We ran r2SCAN on an O atom (bonded to 2 Ga; 3.24 Å from the defect) at interstitial H (charge -1; as a hydroxyl; nearest metals Ga at 2.4 Å, In at 2.6 Å, Ga at 2.7 Å, Ga at 2.8 Å and Ga at 3.1 Å) in a-InGaO (In:Ga = 1:2) (remark: such values missed their lab check; a learned potential made the glass; metals trap two of the electrons, and in HSE06 such forms are almost never as stable as charge +1; includes a lasting rearrangement of the glass) and found that its electric quadrupole coupling constant C_Q of the O-17 nucleus is -5.91 MHz and its asymmetry ηQ of the quadrupole coupling tensor is 0.67.